Simulation summary

* N_O defect in a-In-Ga-O (In/Ga = 1/1), oxygen site, original nearest neighbors: Ga 1.83 Å, In 2.09 Å, In 2.10 Å: HISS (remark: a learned potential made the glass; not checked against measurements, and a related check on crystals missed; one site in one model) energy change on filling the oxygen vacancy from ½N<sub>2</sub> (charge 0 before and -1 after, Fermi level at the conduction band edge, negative if favourable) -0.34 eV, energy change on filling the oxygen vacancy from ½N<sub>2</sub> (charge +2 before and -1 after, Fermi level at the conduction band edge, negative if favourable) -0.39 eV
* F on O's site in amorphous In-Ga-Zn oxide (In:Ga:Zn = 2:1:3), at an O site originally bonded to Zn at 1.89 Å, In at 2.05 Å, In at 2.12 Å: hybrid DFT (HSE06) (remark: a learned potential made the glass; not checked against measurements; one site in one model) energy change on filling the oxygen vacancy from ½F<sub>2</sub> (charge 0 before and +1 after, Fermi level at the conduction band edge, negative if favourable) -4.85 eV, energy change on filling the oxygen vacancy from ½F<sub>2</sub> (charge +2 before and +1 after, Fermi level at the conduction band edge, negative if favourable) -4.51 eV
* fluorine-on-oxygen substitutional defect in amorphous indium-gallium-zinc oxide (In:Ga:Zn molar ratio of 1:4:1), O site, d(Ga–O) = 1.81, 1.87 Å and d(Zn–O) = 1.94 Å in the defect-free cell: hybrid DFT (HSE06) (remark: a learned potential made the glass; not checked against measurements; one site in one model) energy change on filling the oxygen vacancy from ½F<sub>2</sub> (charge 0 before and +1 after, Fermi level at the conduction band edge, negative if favourable) -3.79 eV, energy change on filling the oxygen vacancy from ½F<sub>2</sub> (charge +2 before and +1 after, Fermi level at the conduction band edge, negative if favourable) -4.37 eV
* substitutional Cl at the O site in amorphous InGaZnO<sub>4</sub>, O site with d(O–Ga) = 1.83 Å and d(O–In) = 2.11, 2.18, 2.27 Å in the defect-free cell: DFT (r2SCAN) (remark: a learned potential made the glass; not checked against measurements; one site in one model; a lower form of another sort isn't counted) energy change on filling the oxygen vacancy from ½Cl<sub>2</sub> (charge 0 before and +1 after, Fermi level at the conduction band edge, negative if favourable) -1.26 eV, energy change on filling the oxygen vacancy from ½Cl<sub>2</sub> (charge +2 before and +1 after, Fermi level at the conduction band edge, negative if favourable) -1.37 eV
* N_O defect in a-In-Zn-O (In/Zn = 1/3), O site, d(O–Zn) = 1.95, 1.98, 2.01 Å and d(O–In) = 2.22 Å in the defect-free cell: HSE06 (relaxed in HSE06) (remark: a learned potential made the glass; not checked against measurements, and a related check on crystals missed; one site in one model) energy change on filling the oxygen vacancy from ½N<sub>2</sub> (charge 0 before and -1 after, Fermi level at the conduction band edge, negative if favourable) -0.38 eV
* F on O's site in amorphous In-Ga-Zn oxide (In:Ga:Zn = 3:1:1), at an O site originally bonded to In at 2.12 Å, In at 2.24 Å, In at 2.34 Å, In at 2.37 Å: DFT (r2SCAN) (remark: a learned potential made the glass; not checked against measurements; one site in one model; a lower form of another sort isn't counted) energy change on filling the oxygen vacancy from ½F<sub>2</sub> (charge 0 before and +1 after, Fermi level at the conduction band edge, negative if favourable) -5.02 eV, energy change on filling the oxygen vacancy from ½F<sub>2</sub> (charge +2 before and +1 after, Fermi level at the conduction band edge, negative if favourable) -3.77 eV
* substitutional N at the O site in amorphous Ga<sub>2</sub>O<sub>3</sub>, in place of an O atom that had three Ga nearest neighbors at 1.82, 1.91 and 1.95 Å: HISS (remark: a learned potential made the glass; not checked against measurements, and a related check on crystals missed; one site in one model) energy change on filling the oxygen vacancy from ½N<sub>2</sub> (charge 0 before and -1 after, Fermi level at the conduction band edge, negative if favourable) -0.88 eV, energy change on filling the oxygen vacancy from ½N<sub>2</sub> (charge +2 before and -1 after, Fermi level at the conduction band edge, negative if favourable) -2.82 eV
* chlorine-on-oxygen substitutional defect in amorphous indium-gallium-zinc oxide (In:Ga:Zn molar ratio of 1:1:4), on a host O site, original nearest neighbours Zn (1.97 Å), Zn (1.97 Å), In (2.08 Å) and In (2.48 Å): hybrid DFT (HSE06) (remark: a learned potential made the glass; not checked against measurements; one site in one model; includes a lasting rearrangement of the glass) energy change on filling the oxygen vacancy from ½Cl<sub>2</sub> (charge 0 before and +1 after, Fermi level at the conduction band edge, negative if favourable) -1.76 eV, energy change on filling the oxygen vacancy from ½Cl<sub>2</sub> (charge +2 before and +1 after, Fermi level at the conduction band edge, negative if favourable) -2.09 eV
* F_O defect in a-Ga-Zn-O (Ga/Zn = 2/1), O site, d(Ga–O) = 1.81, 1.88 Å and d(Zn–O) = 1.99 Å in the defect-free cell: HSE06 (relaxed in HSE06) (remark: a learned potential made the glass; not checked against measurements; one site in one model) energy change on filling the oxygen vacancy from ½F<sub>2</sub> (charge 0 before and +1 after, Fermi level at the conduction band edge, negative if favourable) -3.49 eV, energy change on filling the oxygen vacancy from ½F<sub>2</sub> (charge +2 before and +1 after, Fermi level at the conduction band edge, negative if favourable) -3.73 eV
* N_O defect in a-In-Ga-O (In/Ga = 1/2), in place of an O atom that had three Ga nearest neighbors at 1.86, 1.87 and 2.06 Å: HISS (remark: a learned potential made the glass; not checked against measurements, and a related check on crystals missed; one site in one model) energy change on filling the oxygen vacancy from ½N<sub>2</sub> (charge 0 before and -1 after, Fermi level at the conduction band edge, negative if favourable) -0.68 eV, energy change on filling the oxygen vacancy from ½N<sub>2</sub> (charge +2 before and -1 after, Fermi level at the conduction band edge, negative if favourable) -0.99 eV
* chlorine-on-oxygen substitutional defect in amorphous indium-gallium-zinc oxide (In:Ga:Zn molar ratio of 1:3:2), first coordination shell of the O site before defect formation: Ga 1.85 Å, In 2.06 Å, In 2.12 Å, Zn 2.47 Å: DD-PBE0 (remark: a learned potential made the glass; not checked against measurements; one site in one model) energy change on filling the oxygen vacancy from ½Cl<sub>2</sub> (charge 0 before and +1 after, Fermi level at the conduction band edge, negative if favourable) -0.27 eV, energy change on filling the oxygen vacancy from ½Cl<sub>2</sub> (charge +2 before and +1 after, Fermi level at the conduction band edge, negative if favourable) -2.44 eV
* N_O defect in a-In-Zn-O (In/Zn = 2/1), O site with d(O–Zn) = 2.09 Å and d(O–In) = 2.15, 2.17, 2.21 Å in the defect-free cell: hybrid DFT (HSE06) (remark: a learned potential made the glass; not checked against measurements, and a related check on crystals missed; one site in one model) energy change on filling the oxygen vacancy from ½N<sub>2</sub> (charge +2 before and -1 after, Fermi level at the conduction band edge, negative if favourable) 1.29 eV
* Cl on O's site in amorphous In-Ga-Zn oxide (In:Ga:Zn = 4:1:1), at an O site originally bonded to Ga at 2.00 Å, Zn at 2.07 Å, In at 2.27 Å, In at 2.30 Å: DFT (r2SCAN) (remark: a learned potential made the glass; not checked against measurements; one site in one model; includes a lasting rearrangement of the glass) energy change on filling the oxygen vacancy from ½Cl<sub>2</sub> (charge +2 before and +1 after, Fermi level at the conduction band edge, negative if favourable) -1.02 eV
* N on O's site in amorphous In-Ga-Zn oxide (In:Ga:Zn = 1:1:2), at an O site originally bonded to Ga at 1.83 Å, Zn at 1.95 Å, Zn at 1.97 Å, Zn at 2.05 Å: HISS (remark: a learned potential made the glass; not checked against measurements, and a related check on crystals missed; one site in one model) energy change on filling the oxygen vacancy from ½N<sub>2</sub> (charge 0 before and -1 after, Fermi level at the conduction band edge, negative if favourable) -0.70 eV, energy change on filling the oxygen vacancy from ½N<sub>2</sub> (charge +2 before and -1 after, Fermi level at the conduction band edge, negative if favourable) -2.09 eV
* Cl on O's site in amorphous In-Ga-Zn oxide (In:Ga:Zn = 2:1:1), at an O site originally bonded to In at 2.10 Å, In at 2.17 Å, In at 2.19 Å, In at 2.38 Å: DD-PBE0 (remark: a learned potential made the glass; not checked against measurements; one site in one model) energy change on filling the oxygen vacancy from ½Cl<sub>2</sub> (charge 0 before and +1 after, Fermi level at the conduction band edge, negative if favourable) -1.41 eV, energy change on filling the oxygen vacancy from ½Cl<sub>2</sub> (charge +2 before and +1 after, Fermi level at the conduction band edge, negative if favourable) -2.88 eV
* fluorine-on-oxygen substitutional defect in amorphous indium-gallium-zinc oxide (In:Ga:Zn molar ratio of 2:3:1), mean of 4 sites, coordination of the replaced O: 1 In + 2 Ga: hybrid DFT (HSE06) (remark: a learned potential made the glass; not checked against measurements) energy change on filling the oxygen vacancy from ½F<sub>2</sub> (charge 0 before and +1 after, Fermi level at the conduction band edge, negative if favourable) -4.18 eV, energy change on filling the oxygen vacancy from ½F<sub>2</sub> (charge +2 before and +1 after, Fermi level at the conduction band edge, negative if favourable) -4.65 eV
* F_O defect in a-In-Ga-O (In/Ga = 1/5), in place of an O atom that had three Ga nearest neighbors at 1.84, 1.90 and 1.98 Å: HSE06 (relaxed in HSE06) (remark: a learned potential made the glass; not checked against measurements; one site in one model) energy change on filling the oxygen vacancy from ½F<sub>2</sub> (charge 0 before and +1 after, Fermi level at the conduction band edge, negative if favourable) -3.98 eV, energy change on filling the oxygen vacancy from ½F<sub>2</sub> (charge +2 before and +1 after, Fermi level at the conduction band edge, negative if favourable) -4.39 eV
* Cl_O defect in a-In-Zn-O (In/Zn = 1/5), O site, first-shell Zn at 1.96, 1.99, 2.01 and 2.09 Å in the undefected cell: DD-PBE0 (remark: a learned potential made the glass; not checked against measurements; one site in one model) energy change on filling the oxygen vacancy from ½Cl<sub>2</sub> (charge 0 before and +1 after, Fermi level at the conduction band edge, negative if favourable) -1.56 eV, energy change on filling the oxygen vacancy from ½Cl<sub>2</sub> (charge +2 before and +1 after, Fermi level at the conduction band edge, negative if favourable) -1.59 eV
* F on O's site in amorphous In2O3, at an O site originally bonded to In at 2.05 Å, In at 2.11 Å, In at 2.20 Å, In at 2.23 Å: DFT (r2SCAN) (remark: a learned potential made the glass; not checked against measurements; one site in one model) energy change on filling the oxygen vacancy from ½F<sub>2</sub> (charge 0 before and +1 after, Fermi level at the conduction band edge, negative if favourable) -5.16 eV, energy change on filling the oxygen vacancy from ½F<sub>2</sub> (charge +2 before and +1 after, Fermi level at the conduction band edge, negative if favourable) -4.64 eV
* Cl_O defect in a-Ga-Zn-O (Ga/Zn = 1/5), O site, first-shell Zn at 1.90, 1.95, 1.99 and 2.06 Å in the undefected cell: DFT (r2SCAN) (remark: a learned potential made the glass; not checked against measurements; one site in one model) energy change on filling the oxygen vacancy from ½Cl<sub>2</sub> (charge 0 before and +1 after, Fermi level at the conduction band edge, negative if favourable) -2.46 eV, energy change on filling the oxygen vacancy from ½Cl<sub>2</sub> (charge +2 before and +1 after, Fermi level at the conduction band edge, negative if favourable) -2.51 eV
* chlorine-on-oxygen substitutional defect in amorphous indium-gallium-zinc oxide (In:Ga:Zn molar ratio of 3:2:1), O site with Ga–O = 1.82 Å, Zn–O = 1.88 Å and In–O = 2.14 Å before defect formation: HSE06 (relaxed in HSE06) (remark: a learned potential made the glass; not checked against measurements; one site in one model) energy change on filling the oxygen vacancy from ½Cl<sub>2</sub> (charge 0 before and +1 after, Fermi level at the conduction band edge, negative if favourable) -1.42 eV, energy change on filling the oxygen vacancy from ½Cl<sub>2</sub> (charge +2 before and +1 after, Fermi level at the conduction band edge, negative if favourable) -1.47 eV
* fluorine-on-oxygen substitutional defect in amorphous indium-gallium-zinc oxide (In:Ga:Zn molar ratio of 1:2:1), on the O site with neighbors Ga (1.84 Å), Ga (1.93 Å), In (2.10 Å) and Zn (2.30 Å) in the pristine host: DD-PBE0 (remark: a learned potential made the glass; not checked against measurements; one site in one model) energy change on filling the oxygen vacancy from ½F<sub>2</sub> (charge 0 before and +1 after, Fermi level at the conduction band edge, negative if favourable) -3.23 eV, energy change on filling the oxygen vacancy from ½F<sub>2</sub> (charge +2 before and +1 after, Fermi level at the conduction band edge, negative if favourable) -4.85 eV
* F on O's site in amorphous In-Ga-Zn oxide (In:Ga:Zn = 5:1:6), at an O site originally bonded to Zn at 1.99 Å, In at 2.05 Å, Zn at 2.12 Å, In at 2.31 Å: DFT (r2SCAN) (remark: a learned potential made the glass; not checked against measurements; one site in one model) energy change on filling the oxygen vacancy from ½F<sub>2</sub> (charge 0 before and +1 after, Fermi level at the conduction band edge, negative if favourable) -4.94 eV, energy change on filling the oxygen vacancy from ½F<sub>2</sub> (charge +2 before and +1 after, Fermi level at the conduction band edge, negative if favourable) -4.83 eV
* fluorine-on-oxygen substitutional defect in amorphous indium-gallium-zinc oxide (In:Ga:Zn molar ratio of 1:3:6), oxygen site, original nearest neighbors: Ga 1.79 Å, Zn 1.90 Å, Zn 2.00 Å: HSE06 (relaxed in HSE06) (remark: a learned potential made the glass; not checked against measurements; one site in one model; a lower form of another sort isn't counted) energy change on filling the oxygen vacancy from ½F<sub>2</sub> (charge 0 before and +1 after, Fermi level at the conduction band edge, negative if favourable) -3.58 eV